Computed values

Q: What does r2SCAN meta-GGA give for monoclinic Sr2Ni2Sn2N (space group C2/m)?
A: The heat of formation is -0.56 eV atom⁻¹.

Task: estimate the r2SCAN meta-GGA result for tetragonal Mg12InGa3 (space group P4/mmm).
Answer: per-atom electron population of the occupied In(5s) states 1.7, centroid of the occupied In 5s PDOS (EF = 0) -5.62 eV, per-atom electron population of the occupied In(5p) states 3.5, centroid of the occupied In 5p PDOS (EF = 0) -2.55 eV, per-atom electron population of the occupied Ga(4s) states 1.7 and centroid of the occupied Ga 4s PDOS (EF = 0) -6.07 eV